Calculated properties

crystal  symmetry  functional  calculated smallest direct band-gap energy Eg,dir [eV]
FeInBr3  #62  r2SCAN+U+rVV10  2.32